DFT results

* Pd-Pt-In compound Pd7PtIn4 [P-1, triclinic]: r²SCAN Pt–neighbour distance averaged over the 12 closest atoms 2.840 Å
* W-Ru-Pt-Ni compound W2Ru3PtNi2 [Fmmm, orthorhombic]: r²SCAN Pt–neighbour distance averaged over the 12 closest atoms 2.675 Å
* W-Ru-Pt-Ni compound W2RuPt3Ni2 [Fmmm, orthorhombic]: r²SCAN Pt–neighbour distance averaged over the 12 closest atoms 2.704 Å
* Nb-Ni-Pt compound Nb2NiPt3 [C2, monoclinic]: GGA-PBEsol Pt–neighbour distance averaged over the 12 closest atoms 2.764 Å, Ni–neighbour distance averaged over the 12 closest atoms 2.759 Å
* Ta-Pd-Pt compound Ta4Pd3Pt3 [Cmmm, orthorhombic]: r²SCAN Pt–neighbour distance averaged over the 12 closest atoms 2.832 Å
* CoPtCu10 [C2/m]: r²SCAN Pt–neighbour distance averaged over the 12 closest atoms 2.582 Å, Co–neighbour distance averaged over the 12 closest atoms 2.560 Å
* Pd-Pt-Ag compound Pd3PtAg4 [C222, orthorhombic]: r²SCAN Pt–neighbour distance averaged over the 12 closest atoms 2.829 Å